Computed values

Compound, Symmetry, Case, Method, Electron affinity [eV]
ZrPtSe4, P2/m, "isolated sheet, layer number N = 1", PBE+D3(BJ), 4.86
Na3BiO4, I-42m, "(100)-oriented surface, slab thickness = 5.2 Å", LDA, 4.09
GeSc2Se2Te2, Imm2, "(100)-oriented surface, slab thickness = 8.6 Å", HSE03, 3.85
scheelite-type SrMoO4, I41/a, "(001) surface, 9.1 Å film", PBE0@PBE, 2.56
Al2PSb, P3m1, "(11-20) surface, 4.1 Å film", HSEsol, 3.64
Sb2S3, R-3m, "isolated sheet, layer count 2", HSEsol, 5.15
ilmenite-type CdSnO3, -, "(0001)-oriented surface, slab thickness = 14.8 Å", PBE, 4.54
Ga2AlAs3, Imm2, "(010)-oriented surface, slab thickness = 18.1 Å", HSE06@PBE, 3.98